First-principles data

Q: What does PBEsol (partly with r2SCAN force constants) + T-matrix and Boltzmann transport give for interstitial Li in 4H-SiC [P63mc] (4H polytype, charge +1, no free-carrier scattering, 1e20 defects/cm³) (remark: the same calculation in r2SCAN missed its lab check on dopants that give free carriers; the defect's scattering is probably a little low)?
A: The average rate of phonon scattering by defects at 2 THz from bond-stiffness changes alone is 0.042 ns⁻¹, the average rate of phonon scattering by defects at 3 THz from bond-stiffness changes alone is 0.21 ns⁻¹, the average rate of phonon scattering by defects at 4 THz from bond-stiffness changes alone is 0.65 ns⁻¹, the average rate of phonon scattering by defects at 6 THz from bond-stiffness changes alone is 3.6 ns⁻¹, the average rate of phonon scattering by defects at 8 THz from bond-stiffness changes alone is 23 ns⁻¹ and the average rate of phonon scattering by defects at 12 THz from bond-stiffness changes alone is 53 ns⁻¹.

Task: estimate the PBEsol (partly with r2SCAN force constants) + T-matrix and Boltzmann transport result for a Nb substitutional on Ga in monoclinic Ga2O3 (octahedral Ga position, defect charge +2, N_defect = 1 x 10^20 cm^-3, carrier scattering of phonons omitted) (remark: the same calculation in r2SCAN missed its lab check on dopants that give free carriers; the defect's scattering is probably a little low).
Answer: average rate of phonon scattering by defects at 1.5 THz from bond-stiffness changes alone 4.4 ns⁻¹, average rate of phonon scattering by defects at 2 THz from bond-stiffness changes alone 25 ns⁻¹, average rate of phonon scattering by defects at 3 THz from bond-stiffness changes alone 120 ns⁻¹, average rate of phonon scattering by defects at 4 THz from bond-stiffness changes alone 86 ns⁻¹ and average rate of phonon scattering by defects at 6 THz from bond-stiffness changes alone 79 ns⁻¹

Q: What does r2SCAN + T-matrix and Boltzmann transport give for substitutional Li in cubic diamond (C) (1×10^20 uncharged defects per cm³, each with 3 unpaired electrons) (remark: this method missed its lab check; leaves out scattering by the defect's spin or reorientation; rough, as an atom is too loosely held to be harmonic)?
A: The average rate of phonon scattering by defects at 4 THz from bond-stiffness changes alone is 3.8 ns⁻¹, the average rate of phonon scattering by defects at 6 THz from bond-stiffness changes alone is 9.9 ns⁻¹, the average rate of phonon scattering by defects at 8 THz from bond-stiffness changes alone is 130 ns⁻¹, the average rate of phonon scattering by defects at 12 THz from bond-stiffness changes alone is 44 ns⁻¹, the average rate of phonon scattering by defects at 16 THz from bond-stiffness changes alone is 110 ns⁻¹ and the average rate of phonon scattering by defects at 24 THz from bond-stiffness changes alone is 120 ns⁻¹.

Q: What does PBEsol (partly with r2SCAN force constants) + T-matrix and Boltzmann transport give for P on Zn's site in wurtzite ZnO [P63mc] (charge +3, no free-carrier scattering, 1e20 defects/cm³) (remark: the same calculation in r2SCAN missed its lab check on dopants that give free carriers; the defect's scattering is probably a little low)?
A: The average rate of phonon scattering by defects at 1.5 THz from bond-stiffness changes alone is 10 ns⁻¹, the average rate of phonon scattering by defects at 2 THz from bond-stiffness changes alone is 160 ns⁻¹, the average rate of phonon scattering by defects at 3 THz from bond-stiffness changes alone is 130 ns⁻¹ and the average rate of phonon scattering by defects at 4 THz from bond-stiffness changes alone is 120 ns⁻¹.